According to PET-OMAD-S (machine-learned potential), the (010) surface of GeSi2C2Sn (Cm) (3.4 Å film) has a surface energy per unit area of 1.0 J m⁻².
At the DFT (LDA) level, the (001) facet of rutile tin dioxide (P4<sub>2</sub>/mnm) (8.0 Å film) (remark: doubtful: it includes the strain energy of another functional's geometry) shows a surface energy per unit area of 2.3 J m⁻².
According to PBE+D3, the (11-20) surface of Ga2CO (P3m1) (5.0 Å film) (remark: doubtful: it includes the strain energy of another functional's geometry) has a surface energy per unit area of 1.6 J m⁻².
At the DFT (r2SCAN) level, the (010) facet of In<sub>3</sub>Al<sub>2</sub>GaP<sub>3</sub>As<sub>3</sub> (Cm) (6.1 Å film) (remark: doubtful: it includes the strain energy of another functional's geometry) shows a surface energy per unit area of 0.8 J m⁻².
At the PET-OMAD-S (machine-learned potential) level, the (100) facet of IrAgSi<sub>2</sub> (Pmn2<sub>1</sub>) (7.1 Å film) shows a surface energy per unit area of 1.1 J m⁻².
At the DFT (PBEsol) level, the (11-20) facet of VWCN (R3m) (7.5 Å film) shows a surface energy per unit area of 2.5 J m⁻².
According to DFT (PBE), the (11-20) surface of LaI (P63/mmc) (6.0 Å film) has a surface energy per unit area of 0.6 J m⁻².
According to DFT (LDA), the (010) surface of Si2N2O (Cmc21) (5.5 Å film) (remark: doubtful: it includes the strain energy of another functional's geometry) has a surface energy per unit area of 2.4 J m⁻².
According to MACE-MPA-0 (machine-learned potential), the (111) surface of L12 Ni3Mn (Pm-3m) (6.1 Å film) has a surface energy per unit area of 2.1 J m⁻².
At the DFT (PBEsol) level, the (0001) facet of dhcp aluminum (4.7 Å film) shows a surface energy per unit area of 0.9 J m⁻². In the lab, Al (phase not stated) shows a mean surface energy of 1.08 J/m² (at melting point).
At the BLYP level, the (110) facet of Mn<sub>2</sub>CoNi (P4/mmm) (8.1 Å film) (remark: doubtful: it includes the strain energy of another functional's geometry) shows a surface energy per unit area of 1.8 J m⁻².
At the PET-OMat-S (machine-learned potential) level, the (010) facet of HfTiNbN<sub>3</sub> (Imm2) (6.5 Å film) shows a surface energy per unit area of 1.1 J m⁻².
At the PET-OMAD-S (machine-learned potential) level, the (11-20) facet of Al<sub>4</sub>C<sub>2</sub>Si (R-3m) (8.9 Å film) shows a surface energy per unit area of 1.4 J m⁻².
According to LDA+U, the (110) facet of magnesium metavanadate (C2/m) (13.0 Å film) (remark: doubtful: it includes the strain energy of another functional's geometry) has a surface energy per unit area of 0.9 J m⁻².
According to DFT (PBE), the (11-20) surface of rhombohedral Bi (R-3m) (11.5 Å film) has a surface energy per unit area of 0.4 J m⁻². Measurements on Bi (phase not stated) find a mean surface energy of 0.5 J/m² (513 K).
According to DFT (PBE), the (100) facet of ferroelectric orthorhombic hafnium oxide (7.8 Å film) (remark: doubtful: it includes the strain energy of another functional's geometry) has a surface energy per unit area of 1.3 J m⁻².